Computed values

When the reaction O-H* + (O)2SiH(NMe2)* → (O)3SiH* + HNMe2 (later ligand exchange; following O-H* + SiH(NMe2)3 → O-SiH(NMe2)2* + HNMe2 and then O-H* + O-SiH(NMe2)2* → (O)2SiH(NMe2)* + HNMe2; the grafted Si is bonded to two O of the surface) on amorphous SiO2 with 4.1 OH per nm² (1.45 nm² cell) is calculated with ωB97M-V//r2SCAN+rVV10 (remark: r2SCAN+rVV10 missed its lab check on barriers; may be largely strain; one patch of a glass that a learned potential made), the activation barrier is 0.68 eV, the reverse barrier (from the adsorbed products) is 0.50 eV and the overall barrier (largest rise from any state to a later one, desorption included) is 1.77 eV.